Simulation summary

Crystal  Functional  Remark  Harmonic specific heat at 500 K [kJ/(kg K)]  Harmonic specific heat at 600 K [kJ/(kg K)]
glassy Ge24Ag9Te67  r²SCAN+rVV10  a learned potential made the glass  0.219  0.220